| formula | space group | method | states at the Fermi level [per eV per atom] |
|---|---|---|---|
| LaEu$_{2}$Rh | Cmcm, no. 63 | r²SCAN | 0.59 |
| Ca$_{2}$Pt$_{3}$Al$_{4}$Ge | P$\bar{4}$m2, no. 115 | r²SCAN | 0.42 |
| La$_{2}$Mg$_{5}$Ag$_{3}$ | Cmc2$_{1}$, no. 36 | r²SCAN | 0.68 |
| Y$_{5}$Ru$_{3}$ | C2/m, no. 12 | r²SCAN | 0.57 |
| BaPd$_{2}$Al | R$\bar{3}$m, no. 166 | r²SCAN | 0.48 |
| Ba4Sr3Ca2 | C2/m | r²SCAN | 0.61 |
| BaIr2Ga2 | I4/mmm | r²SCAN | 0.22 |
| Ba2Au | Fm-3m | r²SCAN | 1.20 |
| HfTiMo | Amm2, no. 38 | r²SCAN | 1.20 |
| Zr2Mn3Al | P63/mmc | r²SCAN | 0.72 |
| TmMnGe | Pnma | r²SCAN | 0.56 |
| Pd$_{5}$Pt$_{6}$Ga | Immm, no. 71 | r²SCAN | 1.23 |
| Heusler Co$_{2}$VSi | - | r²SCAN | 0.67 |
| BaLa$_{7}$Mn$_{8}$O$_{24}$ | Pm$\bar{3}$m, no. 221 | r²SCAN+U | 0.074 |
| Ca$_{3}$Pd$_{3}$Zn | Cmcm, no. 63 | r²SCAN | 0.35 |
| AuIn$_{2}$Se$_{4}$ | I$\bar{4}$, no. 82 | r²SCAN+rVV10 | 0.77 |
| ScMnPd$_{6}$ | P4/mmm, no. 123 | r²SCAN | 0.82 |
| Al$_{5}$Ge | Cmmm, no. 65 | r²SCAN | 0.37 |
| NiRu$_{2}$Pt$_{2}$ | I4/mmm, no. 139 | r²SCAN | 1.02 |
| YMg$_{10}$Ag$_{2}$ | Fmmm, no. 69 | r²SCAN | 0.50 |
| tantalum disulfide | P6$_{3}$/mmc, no. 194 | r²SCAN+rVV10 | 0.56 |
| ScCuZn$_{3}$ | P2$_{1}$/m, no. 11 | r²SCAN | 0.38 |
| La$_{2}$Sc$_{3}$Si$_{4}$ | Pnma, no. 62 | r²SCAN | 0.78 |
| Tb$_{2}$Mn$_{3}$Cu$_{9}$P$_{7}$ | P$\bar{6}$, no. 174 | r²SCAN | 0.082 |
| ZrTi2Ru | Immm | r²SCAN | 1.00 |
| Pd$_{4}$Pt | R$\bar{3}$m, no. 166 | r²SCAN | 1.50 |
| Cu$_{3}$MgNi$_{4}$O$_{12}$ | Im$\bar{3}$, no. 204 | r²SCAN+U | 0.18 |
| TiMoGaC | P-6m2 | r²SCAN | 0.48 |
| Hf$_{3}$Zn$_{3}$C | Fd$\bar{3}$m, no. 227 | r²SCAN | 0.58 |
| Ta$_{5}$W$_{3}$ | Cmmm, no. 65 | r²SCAN | 0.89 |
| EuIrSi3 | I4mm | r²SCAN | 0.45 |
| Nb$_{4}$CS$_{5}$ | C2/m, no. 12 | r²SCAN | 0.20 |